Simulation summary

| compound | space group | experiment | theory | remark | net magnetic moment [μB per atom] |
|---|---|---|---|---|---|
| RhPtGa2 | P21 | - | r2SCAN meta-GGA | - | 0.00 |
| PdPt₂Cl₆ | P-1 | - | r²SCAN+rVV10 | - | 0.00 |
| CoVO₃ | P-1 | - | r2SCAN meta-GGA | - | 0.00 |
| Zr6FeGa2 | P-62m | - | r2SCAN meta-GGA | - | 0.00 |
| Na₅IO₆ | C2/m | - | r2SCAN meta-GGA | - | 0.00 |
| Si₂H₆ClF | Cm | - | r²SCAN+D4 | - | 0.00 |
| Ti₂NiPt | Fm-3m | - | r2SCAN meta-GGA | - | 0.00 |
| ScClF₂ | P4/mmm | - | r2SCAN meta-GGA | - | 0.00 |
| Rb₂MgI₄ | I4/mmm | - | r2SCAN meta-GGA | - | 0.00 |
| K₃Cu₃NiF₁₂ | R-3m | - | r2SCAN meta-GGA | - | 0.11 |
| RbGd₃O₄F₂ | P-3m1 | - | r²SCAN+rVV10 | the magnetic order is undecided | 0.70 |
| chromium(III) oxychloride | Pmmn | - | r2SCAN meta-GGA | the magnetic order is undecided | 1.00 |
| NdMn₂Si₂ | I4/mmm | saturation moment per atom 1.03 μB (ThCr2Si2 type, powder, 4.2 K, at 20 kOe, Faraday method) | GGA-PBE | 4f moments left out | 0.00 |
| CaPoF₆ | P4₂/m | - | HSE06 hybrid DFT | - | 0.00 |
| phospham | P2₁2₁2₁ | - | GGA-PBEsol | - | 0.00 |
| BaSrHf₂O₆ | Imm2 | - | r²SCAN+rVV10 | - | 0.00 |